Simulation summary

Within PBEsol ΔSCF on r²SCAN+rVV10 geometries, a clean rutile-SnO2(110) slab (remark: its lab check passed, but had no case like this; its calibration, in a metal, may not carry over) is found to have a binding energy Eb of the 3d5/2 level of interior tin approximately 6 Å deep (with respect to the vacuum level, aligned to one measured peak) of 492.61 eV. Within r²SCAN ΔSCF on r²SCAN+rVV10 geometries, a Sn atom (in C4H12N2Sn, which has no bond to the surface; bonded to 2 N) of reacted Sn(NMe2)4 (split into C7H21N3Sn (with CH3 from the slab, with no bond to the surface) and C2H6N (on Si)) on α-cristobalite SiO2(101) with 4.9 Si-CH3 per nm² (coverage 0.61 per nm²) (remark: its lab check passed, but had no case like this; its calibration, in a metal, may not carry over; other products may be lower) is found to have a Sn 3d5/2 core ionization energy (relative to the vacuum level of the surface with no adsorbate, calibrated using one experimental peak) of 490.15 eV. A Sn atom (bonded to 3 N and C) of gaseous (tert-butyl)tris(dimethylamido)tin (Sn(tBu)(NMe2)3) (free molecule) was studied in HSE06 ΔSCF on r²SCAN+rVV10 geometries (remark: its calibration, in a metal, may not carry over), where its Sn 3d5/2 core-electron binding energy (CEBE) relative to vacuum after calibration to a single measured line equals 491.31 eV. Within PBEsol ΔSCF on HSE06 geometries, an added Sn atom (bonded to 6 O at 2.03 to 2.12 Å; 6.6 Å into the amorphous In3GaZn2O8 from the interface) at Sn on In's site with added H (charge +2; 7.1 Å into the amorphous In3GaZn2O8 from the interface) in a stack of a-Al2O3-coated a-In3GaZn2O8 (remark: atoms' shifts narrowly missed their lab check; one small model of the interface) is found to have a Sn 3d5/2 core-level binding energy referenced to the a-In3GaZn2O8 VBM (calibrated against one experimental line) of 485.38 eV.